PBEsol run on Ge1 Hf3 O8 in Pca2₁, compare: mixture finished: V_0 (PBEsol) = 10.62 Å^3/atom, E_form at the PBEsol level = -3.078 eV/atom
r2SCAN run on O5 V2 in Fdd2 finished: energy gain on self-trapping of an excess electron = 0.27 eV, electron polaron level below the CBM = 0.79 eV
r2SCAN run on La1 O3 Y1 in P2₁/m finished: heat of formation = -3.74 eV/atom
LDA run on Nb5 Si3 in I4/mcm finished: magnetic moment per atom = 0.00 μB per atom
r2SCAN run on Li2 O3 Tc1 in C2/m finished: computed direct band gap = 1.53 eV
r²SCAN with spin-orbit coupling run on B3 Bi1 O6 in C2 finished: Rashba coupling strength α_R at the bottom of the conduction band in r2SCAN = 0.58 eV Å, single-axis share of the spin texture at the conduction band minimum in r²SCAN = 49 %, overall single-axis fraction of the CBM spin texture (r2SCAN) = 49 %, r2SCAN VBM valley splitting = 0.000 meV
r2SCAN run on K2SrWO5 in P4mm finished: volume = 15.6 Å^3/atom
PBE run on elpasolite Rb₂KCrF₆ finished: heat of formation = -2.82 eV/atom
r2SCAN run on B1 C4 Co1 N4 in C2/c finished: computed VBM–CBM gap = 0.61 eV
r2SCAN run on Al5 Ce1 Sc4 in R3̄m finished: volume = 20.4 Å^3/atom
r2SCAN run on Be1 O4 Se1 in I4̄ finished: volume = 12.9 Å^3/atom
PBE run on Pb2LuTaO6 in R3 finished: magnetic moment per atom = 0.00 μB per atom
r2SCAN run on SrCoIn4Sn in P4/mmm, no spin finished: K_0 = 58 GPa
r2SCAN run on KWF7 in Cmcm finished: magnetic moment per atom = 0.00 μB per atom
r2SCAN run on Au2 Ga1 Sc1 in Fm3̄m finished: magnetic moment per atom = 0.00 μB per atom
HSE06 run on F4 In1 Tl1 in Pmma finished: computed VBM–CBM gap = 4.50 eV
r2SCAN run on CuCrO4 in P6422 finished: volume = 13.4 Å^3/atom
PBE run on Al2 Ga1 Os1 in P4₂/mnm, nonmagnetic calculation finished: crystallographic density D_x = 7.22 g cm⁻³, cohesive energy = 4.85 eV/atom
HSE06 run on Cs2 Hg1 Pt1 in Fm3̄m finished: computed direct band gap = 1.00 eV
r2SCAN run on K1 La1 O6 Ti2 in P4/mmm finished: computed direct band gap = 2.49 eV
r²SCAN+U run on Co3 K1 O8 Te1 in R3̄m, nonmagnetic calculation finished: heat of formation = -1.30 eV/atom
r²SCAN+rVV10 run on Cl4 Cu1 La1 in I4₁/a finished: heat of formation = -2.09 eV/atom
r2SCAN run on RbBrO3 in R3m finished: magnetic moment per atom = 0.00 μB per atom
r2SCAN run on Mn5 Pd1 Sn2 in P4/mmm finished: crystallographic density D_x = 7.67 g cm⁻³, formation energy ΔE_cp relative to the most competing phases = -1 meV/atom, cohesive energy = 3.53 eV/atom, density of states at the Fermi level = 0.38 per eV per atom
rev-vdW-DF2 run on Au1 Cl4 Ga1 in P1̄ finished: crystallographic density D_x = 4.05 g cm⁻³
PBE run on Al1 Cr1 F5 in C2/c finished: magnetic moment per atom = 0.57 μB per atom
r2SCAN run on Au3 Na1 Si1 in R3̄m finished: heat of formation = -0.16 eV/atom
r2SCAN run on B1 Be1 Zr1 in P6₃/mmc finished: volume = 11.7 Å^3/atom
r2SCAN run on Fe2 Ge2 Lu1 in P4/nmm finished: largest site-resolved magnetic moment = 2.69 μB, saturation magnetization = 0.00 T, absolute spin polarisation at the Fermi level = 0.0 %, energy advantage of parallel spin alignment over the best alternative arrangement = -41 meV per magnetic atom
r2SCAN run on As1 Hg1 Rb1 in P6₃/mmc finished: heat of formation = -0.45 eV/atom
r²SCAN+rVV10 run on Cl1 Pb1 S1 in C2/m finished: heat of formation = -0.92 eV/atom
r²SCAN+rVV10 run on antifluorite K₂ReBr₆ finished: magnetic moment per atom = 0.00 μB per atom